Computed values

Calculations on a Ta-for-Hf substitution adjacent to a C-for-O substitution in monoclinic hafnia [P2$_1$/c, monoclinic] (charge 0, spin 1/2, on the O site with 4 Hf at a mean 2.20 Å, about C1 symmetry, nucleus: Ta with 6 O at 1.96 to 2.26 Å and 1 C at 2.03 Å, part of the defect, 2.03 Å from the atom with the most spin) with PBEsol on HSE06 geometries (remark: transition-metal guests' couplings missed their lab check; this charge is never the stable one; the PAW potential made test molecules' isotropic parts too large; the isotropic part lacks core polarization) yield an isotropic part a$_{iso}$ of the ¹⁸¹Ta hyperfine tensor of -59.1 MHz.
Calculations on a Zn-for-Sn substitution adjacent to a Ta-for-Sn substitution in tetragonal rutile tin dioxide (charge 0, spin 1/2, about Cs symmetry, nucleus: Ta with 6 O at 1.86 to 2.09 Å, part of the defect, 4.92 Å from the atom with the most spin) with DD-PBE0 on HSE06 geometries (remark: transition-metal guests' couplings missed their lab check; the PAW potential made test molecules' isotropic parts too large; the isotropic part lacks core polarization) yield an isotropic part a$_{iso}$ of the ¹⁸¹Ta hyperfine tensor of 0.22 MHz.